Calculated properties

Al$_{8}$C$_{3}$Sn$_{3}$ [C2/m] by DFT (r2SCAN) (remark: doubtful: the k-mesh, or the interpolation on it, may be too coarse) => density of states within about 0.4 eV of the Fermi level 0.229 states/eV per atom
HfMn$_{6}$Ge$_{6}$ (hafnium manganese germanide) [P6/mmm] by DFT (PBE) => density of states within about 0.4 eV of the Fermi level 0.561 states/eV per atom, spin polarisation near the Fermi level 7.46 %, largest spin moment on one atom 1.956 μB
W$_{3}$TaGe$_{2}$Si$_{6}$ [Cm] by DFT (PBEsol) => density of states within about 0.4 eV of the Fermi level 0.243 states/eV per atom
LaMnO$_{3}$ (lanthanum manganese oxide) [Pnma], (001) in-plane biaxial strain of +1.6% by TPSS => density of states within about 0.4 eV of the Fermi level 0.148 states/eV per atom, spin polarisation near the Fermi level 64.90 %, largest spin moment on one atom 3.638 μB [experiment: unstrained LaMnO3 (orthorhombic, Pnma): ordered moment 3.7 μB (for Mn, 4.2 K)]
Ti$_{8}$N$_{5}$ (titanium nitride) [P-4m2], (100) in-plane biaxial strain of +0.75% by DFT (r2SCAN) => density of states within about 0.4 eV of the Fermi level 0.547 states/eV per atom, energy relative to the unstrained cell 1.112 meV/atom, mean in-plane stress, positive in tension 2.353 GPa
SrFeO$_{2}$ (strontium iron oxide) [P4/mmm], spin-unpolarized by WC => density of states within about 0.4 eV of the Fermi level 1.066 states/eV per atom, energy relative to the ferromagnetic start 759.4 meV per Fe atom
In$_{2}$Ga$_{3}$AlP$_{6}$ (indium gallium aluminum phosphide) [Cm], at 3 GPa by DFT (r2SCAN) (remark: doubtful: the average over energy may be far from the value at the Fermi level itself, and can even change the other way) => density of states within about 0.4 eV of the Fermi level 0.241 states/eV per atom
Ti$_{2}$NbN$_{3}$ (titanium niobium nitride) [C2/m], (001) in-plane biaxial strain of -1% by DFT (PBE) => density of states within about 0.4 eV of the Fermi level 0.432 states/eV per atom
Ta$_{3}$Nb$_{2}$VN$_{6}$ (tantalum niobium vanadium nitride) [Pm] by DFT (PBE) => density of states within about 0.4 eV of the Fermi level 0.120 states/eV per atom
Si$_{8}$C$_{5}$Ge$_{3}$ [Pm], at 10 GPa by TPSS => density of states within about 0.4 eV of the Fermi level 0.177 states/eV per atom
Hf$_{3}$NbO$_{8}$ (hafnium niobium oxide) [P-4m2], at 6 GPa by LAK (remark: doubtful) => density of states within about 0.4 eV of the Fermi level 0.260 states/eV per atom
MnCoNi2 [Pmmm] by revPBE => density of states within about 0.4 eV of the Fermi level 1.222 states/eV per atom, largest spin moment on one atom 2.842 μB